Q: What does DFT-PBE give for YIn₅N₆ in #12 (lattice parameters set to YSc₅N₆ values)?
A: The mean nearest-neighbour distance is 2.266 Å and the average distance from the In site to its 6 nearest neighbors is 2.289 Å.

Q: What does DFT-PBE give for wurtzite aluminum monophosphide in #186 (+3% axial strain along [11̄00] at fixed cross-section)?
A: The mean nearest-neighbour distance is 2.404 Å, the shortest P–neighbor distance in the first coordination shell is 2.404 Å and the longest center-to-vertex distance in the P coordination polyhedron is 2.423 Å.

Task: estimate the DFT-PBE result for SnSi₃O₈ in #65 (lattice parameters set to SnGe₃O₈ values).
Answer: mean nearest-neighbour distance 1.884 Å and average distance from the Si site to its 6 nearest neighbors 1.913 Å

Task: estimate the r2SCAN+D3(BJ) result for H in Cmmm (+1.5% shear strain between [010] and [100]).
Answer: mean nearest-neighbour distance 0.741 Å, shortest H–neighbor distance in the first coordination shell 0.741 Å and longest center-to-vertex distance in the H coordination polyhedron 0.741 Å

Task: estimate the DFT-PBEsol result for a freestanding sheet of indium(II) sulfide (InS) (lattice parameters set to InSe values).
Answer: mean nearest-neighbour distance 2.539 Å, out-of-plane distance between the outermost atoms 3.009 Å and average distance from the S site to its 3 nearest neighbors 2.547 Å

Task: estimate the DFT-PBE result for a freestanding sheet of MoReS₂Se₂ (strained +1.6% along both in-plane axes).
Answer: mean nearest-neighbour distance 2.440 Å, out-of-plane distance between the outermost atoms 3.413 Å, shortest Mo–neighbor distance in the first coordination shell 2.406 Å and longest center-to-vertex distance in the Mo coordination polyhedron 2.606 Å

Task: estimate the DFT-PBE result for a freestanding sheet of Zr₃TiS₈.
Answer: mean nearest-neighbour distance 2.505 Å, out-of-plane distance between the outermost atoms 2.945 Å, unit-cell parameter a 7.250 Å and average distance from the Ti site to its 6 nearest neighbors 2.466 Å

Q: What does DFT-PBEsol give for Au₃InGa₂C₃ in #189 (lattice parameters set to Tl₃InGa₂C₃ values)?
A: The mean nearest-neighbour distance is 2.211 Å and the average distance from the Au site to its 18 nearest neighbors is 3.490 Å.

Q: What does DFT-PBEsol give for Cd₃Zn₂S₅ in #139 (lattice parameters set to Mg₃Zn₂S₅ values)?
A: The mean nearest-neighbour distance is 2.520 Å and the average distance from the Cd site to its 6 nearest neighbors is 2.575 Å.

Q: What does DFT-PBEsol give for Ga₂AsSb in #115 (lattice parameters set to In₂AsSb values)?
A: The mean nearest-neighbour distance is 2.706 Å and the average distance from the Ga site to its 4 nearest neighbors is 2.733 Å.

Task: estimate the DFT-PBEsol result for Sc₃Y₂N₅ in #139 (lattice parameters set to Sc₃In₂N₅ values).
Answer: mean nearest-neighbour distance 2.201 Å and average distance from the Y site to its 6 nearest neighbors 2.310 Å

Q: What does DFT-PBEsol give for a freestanding sheet of thallium thiogallate (TlGaS₂) (strained +1% along both in-plane axes)?
A: The mean nearest-neighbour distance is 2.473 Å, the out-of-plane distance between the outermost atoms is 4.943 Å, the shortest S–neighbor distance in the first coordination shell is 2.393 Å and the longest center-to-vertex distance in the S coordination polyhedron is 2.554 Å.

Task: estimate the DFT-r2SCAN result for HfCoPtSi₂ in #67 (lattice parameters set to HfCoNiSi₂ values).
Answer: mean nearest-neighbour distance 2.325 Å and average distance from the Pt site to its 4 nearest neighbors 2.360 Å

Q: What does PBE+D3(BJ) give for 1T-stannic sulfide (+1% axial strain along [11̄00] at fixed cross-section)?
A: The mean nearest-neighbour distance is 2.584 Å, the shortest Sn–neighbor distance in the first coordination shell is 2.584 Å and the longest center-to-vertex distance in the Sn coordination polyhedron is 2.596 Å.

Task: estimate the DFT-PBE result for Ni₄GeSi₃ in #6 (sheared by +0.75% between the [100] and [001] axes).
Answer: mean nearest-neighbour distance 2.305 Å, shortest Si–neighbor distance in the first coordination shell 2.284 Å and longest center-to-vertex distance in the Si coordination polyhedron 2.748 Å

Task: estimate the PBE+D3(BJ) result for Ga₄S₃Se₃ in #10 (lattice parameters set to In₄S₃Se₃ values).
Answer: mean nearest-neighbour distance 2.529 Å and average distance from the Ga site to its 6 nearest neighbors 2.663 Å

Q: What does DFT-r2SCAN give for SrAl₂TiO₆ in #123 (lattice parameters set to SrFe₂TiO₆ values)?
A: The mean nearest-neighbour distance is 2.012 Å and the average distance from the Al site to its 6 nearest neighbors is 1.894 Å.

Q: What does DFT-PBEsol give for Ge₃Si₃N₈ in #5 ((100) plane strained biaxially by +4.5%, remaining dimensions unchanged)?
A: The mean nearest-neighbour distance is 1.811 Å, the shortest Ge–neighbor distance in the first coordination shell is 1.886 Å and the longest center-to-vertex distance in the Ge coordination polyhedron is 1.922 Å.

Task: estimate the DFT-PBE result for NiNbMo2 in Fm-3m (on the lattice of TiNbMo2).
Answer: mean nearest-neighbour distance 2.769 Å and average distance from the Ni site to its 8 nearest neighbors 2.769 Å

Q: What does DFT-PBE give for Ti₁₂BCSi₄ in #189 ((0001) plane strained biaxially by +1.6%, remaining dimensions unchanged)?
A: The mean nearest-neighbour distance is 2.500 Å, the shortest Si–neighbor distance in the first coordination shell is 2.663 Å and the longest center-to-vertex distance in the Si coordination polyhedron is 2.684 Å.

Task: estimate the DFT-PBEsol result for Sc3LuN in Pm-3m (on the lattice of Sc3InN).
Answer: mean nearest-neighbour distance 2.393 Å and average distance from the Lu site to its 12 nearest neighbors 3.125 Å

Task: estimate the DFT-PBEsol result for Ga₂NP in #160 (lattice parameters set to Al₂NP values).
Answer: mean nearest-neighbour distance 2.043 Å

Task: estimate the DFT-PBEsol result for EuZn3 in Fm-3m (on the lattice of EuAu3).
Answer: mean nearest-neighbour distance 2.979 Å and average distance from the Zn site to its 8 nearest neighbors 2.979 Å

Task: estimate the DFT-PBEsol result for BaPtP in P213 (+3% uniaxial strain along [111], other dimensions held).
Answer: mean nearest-neighbour distance 2.625 Å, shortest P–neighbor distance in the first coordination shell 2.366 Å and longest center-to-vertex distance in the P coordination polyhedron 2.386 Å

Task: estimate the DFT-PBE result for Ti₂N₂O in #36 (sheared by +2.4% between the [100] and [001] axes).
Answer: mean nearest-neighbour distance 1.859 Å, shortest Ti–neighbor distance in the first coordination shell 1.825 Å and longest center-to-vertex distance in the Ti coordination polyhedron 1.933 Å

Q: What does PBE+D3(BJ) give for InGaSSe in P-6m2 (-3% uniaxial strain along [1-100], other dimensions held)?
A: The mean nearest-neighbour distance is 2.485 Å, the shortest In–neighbor distance in the first coordination shell is 2.598 Å and the longest center-to-vertex distance in the In coordination polyhedron is 2.769 Å.

Task: estimate the DFT-PBE result for a sheet of MoSeTe (+2.4% uniaxial strain in its plane, at right angles to a shortest lattice vector, other dimensions held).
Answer: mean nearest-neighbour distance 2.615 Å, out-of-plane distance between the outermost atoms 3.624 Å, shortest Mo–neighbor distance in the first coordination shell 2.557 Å and longest center-to-vertex distance in the Mo coordination polyhedron 2.755 Å

Task: estimate the DFT-PBEsol result for strontium hydride fluoride (SrHF) in #216 (lattice parameters set to BaHF values).
Answer: mean nearest-neighbour distance 2.680 Å and average distance from the Sr site to its 8 nearest neighbors 2.680 Å

Task: estimate the DFT-PBEsol result for SnSiS2Se2 in C2 (+4.5% biaxial strain in the (001) plane, other dimensions held).
Answer: mean nearest-neighbour distance 2.243 Å, shortest Sn–neighbor distance in the first coordination shell 2.460 Å and longest center-to-vertex distance in the Sn coordination polyhedron 2.564 Å

Q: What does DFT-PBEsol give for TiMoRu2Si2 in Pmc21 (on the lattice of TiMoCo2Si2)?
A: The mean nearest-neighbour distance is 2.346 Å and the average distance from the Ru site to its 4 nearest neighbors is 2.285 Å.

Q: What does DFT-PBEsol give for NiPt in R-3m (on the lattice of NiCu)?
A: The mean nearest-neighbour distance is 2.476 Å and the average distance from the Pt site to its 12 nearest neighbors is 2.483 Å.

Task: estimate the DFT-PBEsol result for InWO₃ in #221 (+1.5% axial strain along [001] at fixed cross-section).
Answer: mean nearest-neighbour distance 2.150 Å, shortest In–neighbor distance in the first coordination shell 2.801 Å and longest center-to-vertex distance in the In coordination polyhedron 2.822 Å